Calculated properties

formula, system, method, remark, mean effective coordination number of Y, mean bond length of Y [Å], mean Bader charge of Y [e], shortest distance from Y to Y [Å], shortest distance from Y to O vacancy [Å], mean change in the bond vectors far from the dopants [Å]
freestanding (-111)-oriented monoclinic Hf0.5Zr0.5O2 (P21/c) thin film with a thickness of 6 cation layers, "Hf and Zr on alternating planes, 2×1 lateral cell, bare faces, 2 Y_Hf + 1 V_O in each 88 Å² cell, dopants at the film centre", r2SCAN+rVV10, not checked against measurements, 6.3, 2.250, 2.23, 3.51, 2.03, 0.02